At the transition-state theory with Eckart tunneling on ωB97M-V//ωB97X-D3(BJ) level, the gas-phase protolysis WF4I2 + HI → WF3I3 + HF (remark: this method missed its lab check on rates) shows a log10 of the rate constant in cm³ molecule⁻¹ s⁻¹ (100 °C, high-pressure limit) of -29.5, a log10 of the rate constant in cm³ molecule⁻¹ s⁻¹ (200 °C, high-pressure limit) of -26.1, a log10 of the rate constant in cm³ molecule⁻¹ s⁻¹ (300 °C, high-pressure limit) of -23.8 and a log10 of the rate constant in cm³ molecule⁻¹ s⁻¹ (400 °C, high-pressure limit) of -22.1. At the PBEsol on r²SCAN geometries level, Fe migration by the interstitial mechanism in Ta2N (space group P-31m) (remark: not checked against measurements) shows a migration barrier (within the (001) plane) of 1.59 eV, a upper bound on the migration barrier (in all three dimensions) of 2.08 eV and a solution energy at the highest saddle (against bulk Fe) of 5.77 eV. At the GGA-PBEsol level, the band of the rock of CH3 bonded to Si (the 3rd highest in wavenumber of 3 such; one mode per cell) at the reacting site before the step Cl* + SiMe3* → SiMe3Cl (earlier: SiMe3Cl dissociates at its bond to Cl) on pristine Ir(111) (computational cell 1.0 nm² in area) (remark: not checked against measurements) shows an infrared intensity (per cell, field normal to the surface) of 0.0 km/mol. According to RPBE on r²SCAN+rVV10 geometries, a shorted capacitor of polar (Pca21) Hf0.5Zr0.5O2 (001) between W(110) electrodes (8 cation planes thick, ordered alloy, bcc W strained to fit the film, abrupt single-domain model, polarization counted from cubic fluorite, with 1/2 H added for each outermost cation at its top interface, polarized away from the top interface) (remark: not checked against measurements) has an out-of-plane electric field in the film (negative if it opposes the polarization) of 1.5 MV/cm. At the PBEsol on r²SCAN+rVV10 geometries level, a free-standing (011) film of 8 cation layers cut from polar orthorhombic (Pca21) ZrO2 (polar axis c, with 1 × (O replaced by 2 F) on each face per 38 Å² cell, faces named by its polarization as cut) (remark: not checked against measurements; the film left that phase as it relaxed, and what it became depends on the search; the bare film is only metastable) shows an energy change from the bare film (per O replaced by 2 F, taking up HF and giving off H2O, negative if favorable) of -2.838 eV. At the rev-vdW-DF2 level, adsorbed BH3 on Ru(0001) with preadsorbed B at 23.6 atoms/nm² (slab area 1.02 × 10⁻¹⁴ cm² per cell) (remark: the surface itself rearranges; the layer rearranges into a lower form than its reference; the search may have missed a lower arrangement of the layer) shows a net Bader charge on the adsorbate of -0.21 e, a work function change on adsorption of -0.10 eV and a highest harmonic wavenumber of the adsorbate of 2593 cm-1. According to LAK on r²SCAN geometries, an O atom (bonded to 1 Ga and 2 Zn; 2.88 Å from the defect) at an O vacancy (charge 0; the missing O was bonded to 1 Ga and 3 Zn; nearest metals Zn at 1.4 Å, Ga at 1.7 Å, Zn at 2.5 Å, Zn at 2.7 Å and Zn at 2.8 Å) in amorphous gallium-zinc oxide (1:2 Ga:Zn) (remark: such values missed their lab check; a learned potential made the glass) has a quadrupole coupling C_Q of ¹⁷O of 5.08 MHz. According to harmonic transition-state theory on optB88-vdW//rev-vdW-DF2, the reaction SiCl2(CH3)2* → SiCl2CH3* + CH3* on Ni(111) (remark: the same calculation in rev-vdW-DF2 missed its lab check on barriers; only an estimate, as no saddle converged; further bonds break past the saddle) has a log10 of the forward rate constant in s⁻¹ (200 °C) of 4.4, a log10 of the forward rate constant in s⁻¹ (300 °C) of 5.6, a log10 of the forward rate constant in s⁻¹ (400 °C) of 6.5, a log10 of the backward rate constant in s⁻¹ (300 °C, per site at unit coverages) of 1.9 and a log10 of the reaction probability per collision from the gas (300 °C) of -5.1. At the r²SCAN+rVV10 level, the reaction AlMe3 → AlMe2* + Me* (dissociative adsorption) on bare Cu2O(111) (simulation box cross-sectional area: 1.24 nm2) (remark: the reference surface relaxed to a lower form; the saddle covers only part of the step) shows a change in the cell's outward dipole (at the transition state, from the surface before the step) of 0.34 e Å. At the RPBE at r²SCAN's lattice level, the magnesium-carbon pair (MgSi–CSi) in 4H-silicon carbide (space group P63mc, #186) (4H polytype, charge +1, Cs symmetry, local vibrational mode: the highest of 4, mainly a stretch of C-C) (remark: the ground state's spin is unsure) shows a harmonic wavenumber of 1209 cm-1. At the TASK level, a Si vacancy near the interface of HfO2/SiO2 on (001)-oriented Si (in Si, d = 4.4 Å from interface 1 (top Si(001) face/SiO2), site CN = 4 (Si)) (remark: one site in one model; a nearby site is lower; a lower state of another sort isn't counted; a broken-symmetry spin state; the same calculation in HSE06 missed its lab check) shows a transition level above valence band of Si (0/-1) of 0.49 eV. According to r²SCAN, an O atom (bonded to 2 Ga and 1 Zn; to 3 Ga and 1 Zn without the defect; 2.91 Å from the defect) at an O vacancy (charge 0; the missing O was bonded to 2 Ga and 1 Zn; nearest metals Zn at 1.6 Å, Ga at 1.7 Å, Ga at 1.7 Å, Ga at 3.2 Å and Ga at 3.7 Å) in amorphous gallium-zinc oxide (5:1 Ga:Zn) (remark: such values missed their lab check; a learned potential made the glass) has a quadrupole coupling C_Q of ¹⁷O of 4.38 MHz and a field-gradient asymmetry η of 0.88.